Simulation summary

When monoclinic CdKLiO$_{2}$ [C2/m] is calculated with PBEsol, the electron band mass is 0.37 m0.

When trigonal beryllium silicon nitride [P3m1] is calculated with PET-OMAD-S (machine-learned potential), the ΔH$_{f}$ is -1.21 eV per atom.

When CO2-III [Cmce] (at 4 GPa) is calculated with HSE06+D3, the computed minimum direct band gap is 9.417 eV and the hole effective mass (harmonic mean over directions) is 2.169 m0.

We ran r2SCAN on orthorhombic Nb$_{2}$S$_{5}$ [Pmma] and found that its ΔH$_{f}$ is -0.71 eV per atom.

When Zr6SiP2 [P-62m] is calculated with PET-OMAD-S (machine-learned potential), the modulus of rigidity (Hill average) is 65.38 GPa, the E$_{VRH}$ is 167.6 GPa, the elastic stiffness coefficient c$_{11}$ is 214.9 GPa, the elastic stiffness coefficient c$_{12}$ is 91.30 GPa, the elastic stiffness coefficient c$_{13}$ is 89.68 GPa and the elastic stiffness coefficient c$_{33}$ is 183.9 GPa.

When orthorhombic BaCa$_{2}$Zn$_{11}$ [Immm] ([001], [100] shear strain component = +3.38%) is calculated with r²SCAN+SOC, the density of states N(E) averaged over approximately E$_{F}$ ± 0.4 eV is 0.333 states/eV per atom.

We ran r2SCAN on a sheet of antimony sulfide (uniaxial Δa/a$_{0}$ = +1.6% at fixed transverse dimensions, with a the shortest lattice vector) and found that its ionisation energy is 5.72 eV.

We ran r2SCAN on orthorhombic Ca$_{2}$Ga$_{2}$O$_{5}$ [Ima2] (biaxial ε$_{∥}$ = +1%, (001) plane) and found that its electron band mass is 0.32 m0.